Computed values

Crystal  Symmetry  Method  Bulk modulus [GPa]
Ba3CaSe3Te  Amm2, orthorhombic  PET-MAD-S 1.6 (machine-learned potential)  39